When (111)-oriented polar orthorhombic HfO<sub>2</sub> (space group Pca2_1) between short-circuited (0001)-oriented ruthenium electrodes (6 cation planes thick, hcp Ru strained to fit the film, abrupt single-domain model, polarization counted from cubic fluorite, with 1/2 O added for each outermost cation at its top interface, polarized toward the top interface, at the interface that the polarization points away from) is calculated with r2SCAN+rVV10 (remark: not checked against measurements), the areal density of contacts from the film's O to the electrode's Ru is 11.1 per nm², the shortest length of contacts from the film's O to the electrode's Ru is 1.98 Å, the mean length of contacts from the film's O to the electrode's Ru is 2.20 Å, the areal density of contacts from the film's Hf to the electrode's Ru is 33.4 per nm², the shortest length of contacts from the film's Hf to the electrode's Ru is 2.99 Å and the mean length of contacts from the film's Hf to the electrode's Ru is 3.45 Å.
We ran r2SCAN+rVV10 on (111)-oriented polar orthorhombic Hf<sub>0.5</sub>Zr<sub>0.5</sub>O<sub>2</sub> (space group Pca2_1) between short-circuited (0001)-oriented ruthenium electrodes (6 cation planes thick, ordered alloy, hcp Ru strained to fit the film, abrupt single-domain model, polarization counted from cubic fluorite, with Ge in place of all the outermost cations at its top interface, polarized away from the top interface, at the interface that the polarization points away from) (remark: not checked against measurements; the film reconstructed here) and found that its areal density of contacts from the film's O to the electrode's Ru is 15.5 per nm², its shortest length of contacts from the film's O to the electrode's Ru is 2.00 Å, its mean length of contacts from the film's O to the electrode's Ru is 2.10 Å, its areal density of contacts from the film's Ge to the electrode's Ru is 17.7 per nm², its shortest length of contacts from the film's Ge to the electrode's Ru is 2.48 Å and its mean length of contacts from the film's Ge to the electrode's Ru is 2.83 Å.